fluorite EuF2: calculated and measured properties

Density. Calculations give 6.44 g/cm³ with r²SCAN, 6.55 g/cm³ with r2SCAN+rVV10, 6.21 g/cm³ with GGA-PBE, 6.635 g/cm³ with GGA-PBEsol and 6.28 g/cm³ with HSE. Experiment gives 6.32 g/cm³ (fluorite, 300 K, X-ray density), 6.495 g/cm³ (293 K) and 6.5 g/cm³ (cubic).

C11. Calculations give 128 GPa with r2SCAN0, 107 GPa with revPBE+D3, 124 GPa with r²SCAN, 119 GPa with PBE0, 111 GPa with GGA-PBE, 125 GPa with r2SCANh, 128 GPa with HSEsol, 117 GPa with B3LYP, 121 GPa with GGA-PBEsol, 108 GPa with BLYP, 119 GPa with HSE, 128 GPa with r2SCAN+rVV10, 136 GPa with LDA and 126 GPa with r2SCAN+D3. Measurements give 107.4 GPa (fluorite, single crystal, 300 K, ultrasonic).